DFT results

Compound  Space group  Theory  ΔH_f [eV/atom]  experimental value
SrCuF4  I4/mcm, no. 140  r2SCAN meta-GGA  -3.06  -
C4H2ON3ClF6  P2_1/c, no. 14  r2SCAN+D4  -1.06  -
ScAsTe  Pnma, no. 62  r2SCAN+rVV10  -1.14  -
Ni4TiGeO8  F-43m, no. 216  r2SCAN meta-GGA  -1.80  -
CuGaSeS  I212121  r2SCAN+rVV10  -0.63  -
hercynite (FeAl2O4)  -  r2SCAN meta-GGA  -2.72  formation enthalpy = -470 kcal/mol (298 K)
AcTaO4  Cmc2_1, no. 36  r2SCAN meta-GGA  -3.53  -
NiSbO4  I41md  r2SCAN meta-GGA  -1.33  -